Computed values

Ca3SnTa4O14 (R-3m) | PBE0 (remark: doubtful: it includes the strain energy of another functional's geometry) | energy of mixing ΔE_mix (reference states: Ca2Ta2O7 and Sn2Ta2O7, both in space group Fd-3m) -4.322 meV/atom